Calculated properties

Formula & Functional & Shortest film–substrate distance [Å] & Interface dipole potential step ΔV [eV] \\
\hline
TiW(100) (Fd-3m) [bcc (100)]/BaSnO3(100) (Pm-3m) junction & r2SCAN+rVV10 & 1.84 & 0.474 \\